DFT results

Compound  Case  Functional  Remark  Quadrupole coupling C_Q of ¹⁷O [MHz]
InGaZnO$_4$ in a low-density amorphous state at 5.53 g/cm³  O atom (bonded to 2 In and 1 Zn at 1.90 to 2.16 Å), quenched structure 4, no defects  HSE06 on r2SCAN geometries  such values missed their lab check; a learned potential made the glass  5.14